When a Ga atom (bonded to 4 O at 1.82 to 1.90 Å) in amorphous Ga-Zn-O with Ga:Zn = 5:1 (pristine, quenched model 6) is calculated with HSE06 on r²SCAN geometries (remark: such values missed their lab check; a learned potential made the glass), the quadrupole coupling C_Q of ⁷¹Ga is -13.9 MHz.
We ran LAK on r²SCAN geometries on a Ga atom (bonded to 4 O; 3.24 Å from the defect) at an O vacancy with one H 2.2 Å away (charge -1; as H on metal; the missing O was bonded to 2 Ga and 1 Zn; the metals nearest to the vacant site are Ga at 1.2 Å, Zn at 1.9 Å, Ga at 2.4 Å, Ga at 2.7 Å and Zn at 3.1 Å) in amorphous Ga-Zn-O with Ga:Zn = 2:1 (remark: such values missed their lab check; a learned potential made the glass; metals trap two of the electrons; the sign means little, as η is near 1) and found that its quadrupole coupling C_Q of ⁷¹Ga is -13.9 MHz.
We ran LAK on r²SCAN geometries on a Ga atom (neighbours O at 1.81, 1.83, 1.88 and 2.07 Å; nearest metal Ga at 2.84 Å; 2.88 Å from the defect) at an O vacancy (charge +2; the missing O was bonded to 1 In and 2 Ga; nearest metals In at 2.3 Å, Ga at 2.5 Å, Ga at 2.9 Å, Ga at 3.1 Å and Ga at 3.3 Å) in amorphous In-Ga-O with In:Ga = 1:5 (remark: such values missed their lab check; a learned potential made the glass; includes a lasting rearrangement of the glass) and found that its quadrupole coupling C_Q of ⁷¹Ga is 35.2 MHz and its field-gradient asymmetry η is 0.64.
We ran r²SCAN on a Ga atom (bonded to 4 O; 3.65 Å from the defect) at an O vacancy (charge +2; the missing O was bonded to 1 In, 1 Ga and 1 Zn; nearest metals Zn at 2.5 Å, In at 2.8 Å, Ga at 2.9 Å, Ga at 3.2 Å and Zn at 3.3 Å) in amorphous In-Ga-Zn oxide (In:Ga:Zn = 1:2:1) (remark: such values missed their lab check; a learned potential made the glass; the sign means little, as η is near 1) and found that its quadrupole coupling C_Q of ⁷¹Ga is 25.2 MHz and its field-gradient asymmetry η is 0.92.
We ran r²SCAN on a Ga atom (bonded to 4 O; 3.14 Å from the defect) at interstitial H (charge -1; as a hydroxyl; nearest metals Ga at 2.4 Å, In at 2.5 Å, Ga at 2.7 Å, Zn at 2.7 Å and In at 2.7 Å) in amorphous 2:1:1 indium-gallium-zinc oxide (remark: such values missed their lab check; a learned potential made the glass; metals trap two of the electrons, and in HSE06 such forms are almost never as stable as charge +1; includes a lasting rearrangement of the glass) and found that its quadrupole coupling C_Q of ⁷¹Ga is -16.2 MHz and its field-gradient asymmetry η is 0.80.
We ran r²SCAN on a Ga atom (bonded to 4 O; 2.71 Å from the defect) at interstitial H (charge -1; as a hydroxyl; nearest metals In at 2.5 Å, In at 2.6 Å, In at 2.6 Å, Ga at 2.7 Å and Zn at 3.0 Å) in amorphous 5:1:3 indium-gallium-zinc oxide (remark: such values missed their lab check; a learned potential made the glass; it may ionize in a larger cell; metals trap two of the electrons, and in HSE06 such forms are almost never as stable as charge +1) and found that its quadrupole coupling C_Q of ⁷¹Ga is 12.1 MHz and its field-gradient asymmetry η is 0.73.
When a Ga atom (bonded to 4 O at 1.85 to 1.87 Å) in amorphous 1:4:1 indium-gallium-zinc oxide (pristine, quenched model 5) is calculated with r²SCAN (remark: such values missed their lab check; a learned potential made the glass), the quadrupole coupling C_Q of ⁷¹Ga is 21.6 MHz and the field-gradient asymmetry η is 0.64.
We ran r²SCAN on a Ga atom (bonded to 4 O; 3.06 Å from the defect) at interstitial H (charge +1; as a hydroxyl; nearest metals Ga at 2.4 Å, Ga at 2.5 Å, Ga at 2.8 Å, Ga at 3.0 Å and Ga at 3.1 Å) in amorphous Ga₂O₃ (remark: such values missed their lab check; a learned potential made the glass; includes a lasting rearrangement of the glass) and found that its quadrupole coupling C_Q of ⁷¹Ga is -13.4 MHz and its field-gradient asymmetry η is 0.62.
When a Ga atom (bonded to 5 O; 3.89 Å from the defect) at an O vacancy holding one H (charge -1; as H on metal; the missing O was bonded to 4 In; nearest metals In at 2.1 Å, In at 2.2 Å, In at 2.3 Å, In at 2.4 Å and Ga at 2.7 Å) in amorphous In-Ga-O with In:Ga = 2:1 is calculated with LAK on r²SCAN geometries (remark: such values missed their lab check; a learned potential made the glass; it may ionize in a larger cell; metals trap two of the electrons, and in HSE06 such forms are almost never as stable as charge +1), the quadrupole coupling C_Q of ⁷¹Ga is -10.8 MHz.
When a Ga atom (bonded to 4 O; to 5 O without the defect; 2.38 Å from the defect) at an O vacancy (charge +2; the missing O was bonded to 1 Ga and 2 Zn; nearest metals Ga at 2.4 Å, Zn at 2.7 Å, Zn at 2.7 Å, Zn at 2.7 Å and Zn at 2.8 Å) in amorphous Ga-Zn-O with Ga:Zn = 1:5 is calculated with LAK on r²SCAN geometries (remark: such values missed their lab check; a learned potential made the glass), the quadrupole coupling C_Q of ⁷¹Ga is 19.6 MHz.
We ran HSE06 on r²SCAN geometries on a Ga atom (bonded to 4 O; to 5 O without the defect; 2.40 Å from the defect) at an O vacancy (charge +2; the missing O was bonded to 1 In and 2 Ga; nearest metals In at 2.2 Å, Ga at 2.4 Å, Ga at 3.2 Å, In at 3.7 Å and Ga at 3.8 Å) in amorphous 3:2:1 indium-gallium-zinc oxide (remark: such values missed their lab check; a learned potential made the glass) and found that its quadrupole coupling C_Q of ⁷¹Ga is 23.4 MHz.
When a Ga atom (bonded to 4 O; 3.59 Å from the defect) at an O vacancy (charge 0; the missing O was bonded to 2 In and 1 Ga; nearest metals In at 1.8 Å, Ga at 1.8 Å, In at 2.5 Å, Ga at 3.6 Å and Ga at 3.6 Å) in amorphous In-Ga-O with In:Ga = 1:2 is calculated with HSE06 on r²SCAN geometries (remark: such values missed their lab check; a learned potential made the glass), the quadrupole coupling C_Q of ⁷¹Ga is 20.5 MHz.
When a Ga atom (bonded to 4 O; 2.25 Å from the defect) at an O vacancy (charge +2; the missing O was bonded to 3 Ga; nearest metals Ga at 1.8 Å, Ga at 1.8 Å, Ga at 2.3 Å, Zn at 3.3 Å and Zn at 3.4 Å) in amorphous Ga-Zn-O with Ga:Zn = 1:1 is calculated with r²SCAN (remark: such values missed their lab check; a learned potential made the glass; includes a lasting rearrangement of the glass), the quadrupole coupling C_Q of ⁷¹Ga is 15.2 MHz and the field-gradient asymmetry η is 0.60.
When a Ga atom (bonded to 4 O; 3.32 Å from the defect) at interstitial H (charge -1; as H on metal; nearest metals In at 1.8 Å, In at 2.1 Å, In at 3.1 Å, Ga at 3.3 Å and Ga at 3.3 Å) in amorphous In-Ga-O with In:Ga = 1:1 is calculated with LAK on r²SCAN geometries (remark: such values missed their lab check; a learned potential made the glass; usually not the lowest form at this charge; includes a lasting rearrangement of the glass), the quadrupole coupling C_Q of ⁷¹Ga is -8.5 MHz.
When a Ga atom (with a share of the trapped electrons; neighbours O at 1.86, 1.91 and 1.93 Å; nearest metal Ga at 2.43 Å; 2.82 Å from the defect) at an O vacancy holding one H (charge -1; as H on metal; the missing O was bonded to 1 Ga and 3 Zn; nearest metals Zn at 1.9 Å, Zn at 2.0 Å, Ga at 2.1 Å, Zn at 2.7 Å and Ga at 2.8 Å) in amorphous 1:3:6 indium-gallium-zinc oxide is calculated with HSE06 on r²SCAN geometries (remark: such values missed their lab check; a learned potential made the glass; metals trap two of the electrons, and in HSE06 such forms are almost never as stable as charge +1), the quadrupole coupling C_Q of ⁷¹Ga is 23.2 MHz and the field-gradient asymmetry η is 0.16.
We ran LAK on r²SCAN geometries on a Ga atom (bonded to 4 O; 3.89 Å from the defect) at an O vacancy holding one H (charge +1; as H on metal; the missing O was bonded to 2 In, 1 Ga and 1 Zn; nearest metals Ga at 2.1 Å, In at 2.2 Å, Zn at 2.3 Å, In at 2.9 Å and Ga at 3.5 Å) in amorphous 2:3:1 indium-gallium-zinc oxide (remark: such values missed their lab check; a learned potential made the glass) and found that its quadrupole coupling C_Q of ⁷¹Ga is 10.6 MHz.